When Ge3SbGaTe6 (space group R3m) is calculated with vdW-DF3-opt1, the mean density of states in a window of roughly ±0.4 eV centred on E_F is 0.365 states/eV per atom.